tetragonal VMo2O6 in P42/mnm
functional: DFT-r2SCAN
theoretical density: 5.89 g/cm³
formation energy with respect to competing phases: 29 meV/atom
E_coh per atom: 5.93 eV/atom

trigonal BaInSn in P3m1
functional: DFT-r2SCAN
theoretical density: 5.77 g/cm³
formation energy with respect to competing phases: 28 meV/atom
E_coh per atom: 3.24 eV/atom
N(E_F): 0.42 per eV per atom

monoclinic KSbP2S6 in P21
functional: r²SCAN+rVV10
theoretical density: 2.82 g/cm³
formation energy with respect to competing phases: -28 meV/atom
E_coh per atom: 3.51 eV/atom

tetragonal HoFe2Ge2 in I4/mmm
functional: r²SCAN+rVV10
theoretical density: 8.60 g/cm³
formation energy with respect to competing phases: -26 meV/atom
N(E_F): 0.31 per eV per atom

rhombohedral AgCN (silver(I) cyanide) in R3m
functional: r²SCAN+rVV10
theoretical density: 4.43 g/cm³
formation energy with respect to competing phases: 507 meV/atom
E_coh per atom: 4.73 eV/atom
measured: density = 3.95 g/cm³ (given as specific gravity)

L12 Ni3Ge
functional: r²SCAN+rVV10
theoretical density: 9.46 g/cm³
formation energy with respect to competing phases: -42 meV/atom
E_coh per atom: 4.96 eV/atom
N(E_F): 0.53 per eV per atom

orthorhombic Ca3Pd2Zn9 in Immm
functional: DFT-r2SCAN
theoretical density: 6.09 g/cm³
formation energy with respect to competing phases: 19 meV/atom
E_coh per atom: 2.38 eV/atom
N(E_F): 0.40 per eV per atom

hexagonal Ba3Al5 in P63/mmc
functional: DFT-r2SCAN
theoretical density: 3.87 g/cm³
formation energy with respect to competing phases: 4 meV/atom
E_coh per atom: 3.30 eV/atom
N(E_F): 0.42 per eV per atom

Zn3Al2O6 in R3m
functional: DFT-r2SCAN
theoretical density: 5.00 g/cm³
formation energy with respect to competing phases: 119 meV/atom
E_coh per atom: 4.92 eV/atom

tetragonal Sr5Ge3 in I4/mcm
functional: DFT-r2SCAN
theoretical density: 4.14 g/cm³
formation energy with respect to competing phases: 7 meV/atom
E_coh per atom: 3.24 eV/atom
N(E_F): 0.25 per eV per atom

Mg2Si5N8 in Cc
functional: DFT-r2SCAN
theoretical density: 2.97 g/cm³
formation energy with respect to competing phases: 56 meV/atom
E_coh per atom: 5.61 eV/atom

orthorhombic BaAg4Se3 in Cmcm
functional: r²SCAN+rVV10
theoretical density: 7.08 g/cm³
formation energy with respect to competing phases: 12 meV/atom
E_coh per atom: 3.57 eV/atom

orthorhombic BaCu(PO4)F in P212121
functional: r²SCAN+U
theoretical density: 5.02 g/cm³
formation energy with respect to competing phases: -27 meV/atom

trigonal CaGaGeH in P3m1
functional: r²SCAN+rVV10
theoretical density: 4.42 g/cm³
formation energy with respect to competing phases: -23 meV/atom
E_coh per atom: 3.46 eV/atom

orthorhombic YMoN3 in Pna21
functional: DFT-r2SCAN
theoretical density: 6.19 g/cm³
formation energy with respect to competing phases: 43 meV/atom
E_coh per atom: 5.90 eV/atom

orthorhombic In3PTe2Se in Pmn21
functional: r²SCAN+rVV10
theoretical density: 5.41 g/cm³
E_coh per atom: 3.18 eV/atom
N(E_F): 0.005 per eV per atom

hexagonal Y3PdAl3Ge2 in P-62m
functional: DFT-r2SCAN
theoretical density: 5.57 g/cm³
formation energy with respect to competing phases: -24 meV/atom
E_coh per atom: 4.78 eV/atom
N(E_F): 0.37 per eV per atom

beta-SDU
functional: DFT-r2SCAN
theoretical density: 6.56 g/cm³
measured: Na2U2O7 (clarkeite, R-3m): density = 6.39 g/cm³

trigonal Ge2Se3 in P-31m
functional: optB86b-vdW
theoretical density: 4.60 g/cm³
formation energy with respect to competing phases: 37 meV/atom

monoclinic ordered Sc2Te0.5S2.5 in C2/m
functional: DFT-r2SCAN
theoretical density: 3.31 g/cm³
formation energy with respect to competing phases: 145 meV/atom
E_coh per atom: 5.24 eV/atom

cubic Ca5B3N6 in Im-3m
functional: DFT-r2SCAN
theoretical density: 2.66 g/cm³
formation energy with respect to competing phases: 41 meV/atom
E_coh per atom: 5.39 eV/atom
N(E_F): 0.38 per eV per atom

orthorhombic KLaSi(CN2)4 in P21212
functional: r²SCAN+rVV10
theoretical density: 2.49 g/cm³
formation energy with respect to competing phases: 42 meV/atom
E_coh per atom: 5.91 eV/atom

tetragonal AgIn2AsSe2 in I-4m2
functional: r²SCAN+rVV10
theoretical density: 5.68 g/cm³
formation energy with respect to competing phases: 15 meV/atom
E_coh per atom: 3.26 eV/atom

rhombohedral Sc2Cu5Ga3 in R-3m
functional: DFT-r2SCAN
theoretical density: 6.95 g/cm³
formation energy with respect to competing phases: 36 meV/atom
E_coh per atom: 3.95 eV/atom
N(E_F): 0.44 per eV per atom

monoclinic Ag3Cd2 in C2/m
functional: DFT-r2SCAN
theoretical density: 9.89 g/cm³
formation energy with respect to competing phases: 2 meV/atom
E_coh per atom: 2.21 eV/atom
N(E_F): 0.26 per eV per atom

Tb2Te3 in Fddd
functional: DFT-r2SCAN
theoretical density: 6.54 g/cm³
formation energy with respect to competing phases: -82 meV/atom

monoclinic Na3BS3 (sodium orthothioborate) in C2/c
functional: DFT-r2SCAN
theoretical density: 2.05 g/cm³
formation energy with respect to competing phases: -64 meV/atom
E_coh per atom: 3.74 eV/atom

monoclinic Rb2Zn3O4 in C2/c
functional: DFT-r2SCAN
theoretical density: 5.14 g/cm³
formation energy with respect to competing phases: -29 meV/atom
E_coh per atom: 3.46 eV/atom

sulvanite Cu3NbTe4
functional: DFT-r2SCAN
theoretical density: 6.22 g/cm³
formation energy with respect to competing phases: -101 meV/atom
E_coh per atom: 3.76 eV/atom

GaAlSeS2 in Cc
functional: DFT-r2SCAN
theoretical density: 3.46 g/cm³
E_coh per atom: 3.91 eV/atom

monoclinic Ca2LaFe2GaO8 in Pm
functional: DFT-r2SCAN
theoretical density: 5.15 g/cm³
formation energy with respect to competing phases: 17 meV/atom
E_coh per atom: 5.68 eV/atom

tetragonal GaGeBi in I4mm
functional: r²SCAN+rVV10
theoretical density: 8.08 g/cm³
formation energy with respect to competing phases: 284 meV/atom
E_coh per atom: 2.93 eV/atom
N(E_F): 0.39 per eV per atom